gas-phase reaction [Ta(OH)5]2 → 2 Ta(OH)5 by ωB97M(2)//PBE0-D3(BJ) (remark: not checked against measurements) -> ΔH_298K of dissociation 159.3 kJ mol⁻¹
the gas-phase reaction [MoI4]2 → 2 MoI4 by ωB97M(2)//PBE0-D3(BJ) (remark: not checked against measurements; a ground state's spin is unsure) -> ΔH_298K of dissociation 62.6 kJ mol⁻¹
gas-phase reaction [Zr(SMe)4]2 → 2 Zr(SMe)4 by r²SCAN-D4//PBE0-D3(BJ) (remark: not checked against measurements) -> ΔH_298K of dissociation 168.2 kJ mol⁻¹
gas-phase reaction [InMe2(NEt2)]2 → 2 InMe2(NEt2) by r²SCAN-D4//PBE0-D3(BJ) (remark: not checked against measurements) -> ΔH_298K of dissociation 202.8 kJ mol⁻¹
gas-phase reaction [Lu(NH2)3]2 → 2 Lu(NH2)3 by r²SCAN-D4//PBE0-D3(BJ) (remark: not checked against measurements) -> ΔH_298K of dissociation 278.7 kJ mol⁻¹
gas-phase reaction [LiEt]2 → 2 LiEt by PBE0-D3(BJ) -> ΔH_298K of dissociation 201.6 kJ mol⁻¹, reaction entropy at a temperature of 298 K and a pressure of 1 bar 163 J/(mol K)
gas-phase reaction [BeBr2]2 → 2 BeBr2 by r²SCAN-D4//PBE0-D3(BJ) (remark: not checked against measurements) -> ΔH_298K of dissociation 98.8 kJ mol⁻¹
the gas-phase reaction [Zn(OMe)2]2 → 2 Zn(OMe)2 by PBE0-D3(BJ) (remark: not checked against measurements) -> ΔH_298K of dissociation 162.1 kJ mol⁻¹, reaction entropy at a temperature of 298 K and a pressure of 1 bar 161 J/(mol K)
gas-phase reaction [GaH2(OEt)]2 → 2 GaH2(OEt) by CCSD(T)//PBE0-D3(BJ) (remark: not checked against measurements) -> ΔH_298K of dissociation 198.0 kJ mol⁻¹
gas-phase reaction [BCl2(SH)]2 → 2 BCl2(SH) by r²SCAN-D4//PBE0-D3(BJ) (remark: not checked against measurements) -> ΔH_298K of dissociation -3.2 kJ mol⁻¹
gas-phase reaction [Ge(OMe)2]2 → 2 Ge(OMe)2 by ωB97M(2)//PBE0-D3(BJ) (remark: not checked against measurements) -> ΔH_298K of dissociation 104.1 kJ mol⁻¹
gas-phase reaction [Nb(NH2)5]2 → 2 Nb(NH2)5 by PBE0-D3(BJ) (remark: not checked against measurements) -> ΔH_298K of dissociation 115.1 kJ mol⁻¹, reaction entropy at a temperature of 298 K and a pressure of 1 bar 234 J/(mol K)
gas-phase reaction [AlEtCl2]2 → 2 AlEtCl2 by ωB97M(2)//PBE0-D3(BJ) -> ΔH_298K of dissociation 129.8 kJ mol⁻¹
the gas-phase reaction [Ta(OEt)5]2 → 2 Ta(OEt)5 by ωB97M(2)//PBE0-D3(BJ) (remark: not checked against measurements) -> ΔH_298K of dissociation 178.8 kJ mol⁻¹
gas-phase reaction [Li(OMe)]2 → 2 Li(OMe) by ωB97M-V//PBE0-D3(BJ) (remark: not checked against measurements) -> ΔH_298K of dissociation 234.1 kJ mol⁻¹, Δ_rG (298 K, 1 bar) 196 kJ mol⁻¹, Δ_rG (500 K, 1 bar) 168 kJ mol⁻¹, Δ_rG (700 K, 1 bar) 140 kJ mol⁻¹
gas-phase reaction [TaI5]2 → 2 TaI5 by ωB97M-V//PBE0-D3(BJ) (remark: not checked against measurements) -> ΔH_298K of dissociation 68.0 kJ mol⁻¹, Δ_rG (298 K, 1 bar) 7 kJ mol⁻¹, Δ_rG (500 K, 1 bar) -39 kJ mol⁻¹, Δ_rG (700 K, 1 bar) -85 kJ mol⁻¹
the gas-phase reaction [GaCl2(SMe)]2 → 2 GaCl2(SMe) by PBE0-D3(BJ) (remark: not checked against measurements) -> ΔH_298K of dissociation 164.9 kJ mol⁻¹, reaction entropy at a temperature of 298 K and a pressure of 1 bar 207 J/(mol K)
gas-phase reaction [Mg(iBu)2]2 → 2 Mg(iBu)2 by r²SCAN-D4//PBE0-D3(BJ) (remark: not checked against measurements) -> ΔH_298K of dissociation 115.9 kJ mol⁻¹
gas-phase reaction [WF5]2 → 2 WF5 by ωB97M-V//PBE0-D3(BJ) (remark: not checked against measurements; a ground state's spin is unsure) -> ΔH_298K of dissociation 147.5 kJ mol⁻¹, Δ_rG (298 K, 1 bar) 83 kJ mol⁻¹, Δ_rG (500 K, 1 bar) 40 kJ mol⁻¹, Δ_rG (700 K, 1 bar) -3 kJ mol⁻¹
gas-phase reaction [In(NEtMe)3]2 → 2 In(NEtMe)3 by ωB97M(2)//PBE0-D3(BJ) (remark: not checked against measurements) -> ΔH_298K of dissociation 197.0 kJ mol⁻¹
the gas-phase reaction [BeEt2]2 → 2 BeEt2 by r²SCAN-D4//PBE0-D3(BJ) (remark: not checked against measurements) -> ΔH_298K of dissociation 110.0 kJ mol⁻¹
gas-phase reaction [Sc(OSiMe3)3]2 → 2 Sc(OSiMe3)3 by PBE0-D3(BJ) (remark: not checked against measurements) -> ΔH_298K of dissociation 317.9 kJ mol⁻¹, reaction entropy at a temperature of 298 K and a pressure of 1 bar 311 J/(mol K)
the gas-phase reaction [Ag(OMe)]2 → 2 Ag(OMe) by ωB97M-V//PBE0-D3(BJ) (remark: not checked against measurements) -> ΔH_298K of dissociation 181.3 kJ mol⁻¹, Δ_rG (298 K, 1 bar) 132 kJ mol⁻¹, Δ_rG (500 K, 1 bar) 97 kJ mol⁻¹, Δ_rG (700 K, 1 bar) 63 kJ mol⁻¹
gas-phase reaction [Al(iBu)3]2 → 2 Al(iBu)3 by ωB97M-V//PBE0-D3(BJ) -> ΔH_298K of dissociation 72.1 kJ mol⁻¹, Δ_rG (298 K, 1 bar) 6 kJ mol⁻¹, Δ_rG (500 K, 1 bar) -38 kJ mol⁻¹, Δ_rG (700 K, 1 bar) -81 kJ mol⁻¹